First-principles data

## a-InGaZnO4 at a low density of 5.24 g/cm³, O atom (bonded to 2 Ga and 2 Zn; 3.66 Å from the defect) at interstitial H (charge -1; as a hydroxyl; nearest metals Ga at 2.5 Å, Zn at 2.5 Å, In at 2.7 Å, Zn at 3.0 Å and In at 3.1 Å)
DFT (r2SCAN) results
remark: not checked against measurements; a learned potential made the glass; it may ionize in a larger cell; metals trap two of the electrons, and in HSE06 such forms are almost never as stable as charge +1; includes a lasting rearrangement of the glass; without the cell's charged background, about 0.2 eV higher per unit of positive charge; with the core hole its sign may differ
initial-state oxygen 1s core-electron binding energy minus its mean value in the film without defects: -0.13 eV
O 1s BE shift (initial state only, same atom, defective minus pristine): 0.24 eV